Computed values

With r²SCAN, we obtain for TaPt2 (space group Fd-3m) (same cell size and shape as TaCo2) a Poisson's ratio (Voigt–Reuss–Hill average) of 0.328, a polycrystalline P-wave velocity of 6.964 km/s, a polycrystalline transverse sound velocity of 3.524 km/s and a Debye temperature from elastic wave velocities of 502.1 K.

With HSE, we obtain for MgZnHg4S2Se4 (space group Cm) a calculated smallest valence-to-conduction band gap at the same k-point of 1.024 eV.

Calculations on BeCdSnO4 (space group I-4) with r²SCAN yield an electron effective mass of 0.28 m_e.

Calculations on C12H10Br2ZnN2O4 (space group P-1) (on the lattice of C12H10Cl2ZnN2O4) with vdW-DF3-opt1 yield a calculated smallest valence-to-conduction band gap at the same k-point of 2.030 eV.